Calculated properties

Q: What does LAK on r²SCAN geometries give for the 24 In atoms in low-density amorphous InGaZnO₄ (4.75 g/cm³) (defect-free, quenched sample 1) (remark: such values missed their lab check, which had only other elements; a learned potential made the glass)?
A: The mean absolute ¹¹⁵In quadrupolar coupling constant C_Q over all sites is 262 MHz, the mean absolute value of C_Q (e²qQ/h) for ¹¹⁵In in the 18 InO5 polyhedra is 263 MHz and the mean absolute value of C_Q (e²qQ/h) for ¹¹⁵In in the 4 InO6 polyhedra is 235 MHz.